crystal, symmetry, case, theory, surface energy [J/m²]
AgCd2GaSe2S2, Cm, (31-3) surface, r2SCAN+rVV10, 0.43